Computed values

crystal; space group; functional; remark; result
Sc₂CuSi₂; #127; r2SCAN; -; average volume per atom 16.6 A^3/atom
RbBS2; R-3c; HSE06; -; theoretical Eg 3.83 eV
Ca₂Ni₇; #166; r2SCAN; the magnetic order is undecided; magnetization M 0.33 μ_B/atom
Cs₃IrO₄; #62; r2SCAN; -; enthalpy of formation -1.23 eV atom⁻¹
(0001)-oriented CaBe₂P₂ surface; #164; r2SCAN; -; γ_surf 0.68 J/m^2
MnCoAl₅; #123; PBEsol; -; theoretical Eg 0.00 eV
ScAlSe₃; #40; r²SCAN+rVV10; -; average volume per atom 26.4 A^3/atom
YPt2In; Fm-3m; r²SCAN+rVV10; -; enthalpy of formation -0.98 eV atom⁻¹
MgMnTi₂O₆; #146; spin-polarised G0W0@HSE06; -; HSE06+G0W0 offset of the lowest empty d level above the conduction band minimum 0.00 eV
half-Heusler ScPdBi; #216; SCAN; -; theoretical Eg 0.35 eV
Nb₂Pt₃; #71; r2SCAN; -; average volume per atom 16.1 A^3/atom
ScSbTe; #62; HSE06; -; theoretical Eg 0.27 eV